## Pd dopant at the fcc-Cu Σ19[11̄0](331) STGB, areal solute density 1/1.11 nm⁻²
r2SCAN results
remark: not checked against measurements
E_seg^FS (substitutional site in bulk Cu → most stable site on either fracture surface, negative = bound): -0.13 eV